{"formula": "BaCaSiS₄", "sg": "Pnma", "xc": "DFT-r2SCAN", "density [g/cm³]": 3.06, "energy above competing phases [meV/atom]": 53, "cohesive energy [eV/atom]": 4.73}
{"formula": "Ca2CuNiN2", "sg": "P42/mnm", "xc": "DFT-r2SCAN", "formation energy [eV/atom]": -0.69}
{"formula": "ThInPo", "sg": "P3̄m1", "xc": "DFT-r2SCAN", "volume [Å³/atom]": 36.3}
{"formula": "TcPt3B", "sg": "P3m1", "case": "(0001) surface", "xc": "DFT-r2SCAN", "surface energy [J/m2]": 1.56}
{"formula": "CeN₂H₂", "sg": "P3̄m1", "case": "(0001) slab", "xc": "r2SCAN+rVV10", "ionization potential [eV]": 4.29}
{"formula": "Th₃Al₆H", "sg": "P3m1", "xc": "DFT-r2SCAN", "magnetic moment [μB/atom]": 0.00}
{"formula": "(Na, O) pair in the AlN host", "xc": "HSE06 momentum matrix elements and transition energies", "radiative electron capture coefficient [10⁻¹³ cm³/s]": 0.280}
{"formula": "ordered Rh₂GeSb₀.₅P₀.₅", "sg": "Pm", "xc": "DFT-r2SCAN", "magnetic moment [μB/atom]": 0.00}
{"formula": "Al₃InAs₄ on +0%-strained Al₃GaAs₂Sb₂ (anion first)", "xc": "LDA", "remark": "positive if it keeps its carrier in the second material", "valence band offset [eV]": 0.412, "conduction band offset [eV]": 0.226}
{"formula": "Ti₄N₅", "sg": "I4/m", "xc": "DFT-r2SCAN", "volume [Å³/atom]": 10.2}
{"formula": "Si₃As₂I₃", "sg": "P312", "case": "(0001) slab", "xc": "HSE06, with the vacuum from r2SCAN+rVV10", "ionisation energy by HSE06 [eV]": 5.82, "electron affinity by HSE06 at the most stable face [eV]": 3.82}
{"formula": "Cs₃TeI", "sg": "P2₁/m", "xc": "r2SCAN+rVV10", "volume [Å³/atom]": 52.0}
{"formula": "L12 NbRu3", "sg": "Pm-3m", "case": "(111) surface", "xc": "DFT-PBE", "work function [eV]": 4.64}
{"formula": "Ba₃(O₂)₂I₂", "sg": "C2/c", "xc": "DFT-HSE06", "calculated band gap [eV]": 4.65}
{"formula": "Rh₂GaSn₃", "sg": "Cmmm", "xc": "DFT-r2SCAN", "magnetic moment [μB/atom]": 0.00}
{"formula": "CsSrH₃", "sg": "Pm3̄m", "xc": "r2SCAN+rVV10", "formation energy [eV/atom]": -0.50}